DFT results

Al3P2As, (100) surface slab, approximately 8 Å thick, {110} in cubic notation, with antimony replacing the outermost arsenic | DFT-PBEsol | computed smallest direct gap: 1.361 eV
CdZn3Se2Te2 [Cmm2] | PBE+D3(BJ) | formation energy: -0.5 eV per atom